Calculated properties

Sn₃Pd₂RhY₂La (Amm2) was studied in DFT-r2SCAN, where its computed band-gap energy (incl. SOC) equals 0.00 eV.